PBE gives FeMn7Ni8 (space group Fmmm) ([100] axis strained uniaxially by +1%) a V/N of 12.3 Å^3/atom.

CHGNet 0.3.0 (machine-learned potential) gives ordered In0.25Ga0.75N (space group Cm) (under biaxial strain of -1% in the (100) plane) a total energy per atom referenced to zero strain of 1.925 meV per atom and a direction-averaged in-plane stress σip (positive for tension) of -2.499 GPa.

PBEsol predicts that C2HfSi (space group P6_3mc) has a calculated band gap of 0.98 eV.

PBE+U predicts that Rb2KVF7 (space group P4/mbm) has a V/N of 18.4 Å^3/atom.